Calculated properties

Within r²SCAN+D3(BJ), ordered Ta0.5Nb0.5WS0.5Se3.5 (No. 6) is found to have a density of electronic states g(E) within roughly 0.4 eV on either side of the Fermi level of 0.330 states/eV per atom and an energy of mixing ΔE_mix (reference states: Nb2W2SSe7 and Ta2W2SSe7, both in space group Pm) of -0.798 meV per atom. Hf substituting for Zr in ZrS (Pmmn) (under +1% of biaxial strain in the (100) plane, 6.25% Hf) was studied in GGA-PBE, where its density of electronic states g(E) within roughly 0.4 eV on either side of the Fermi level equals 0.615 states/eV per atom.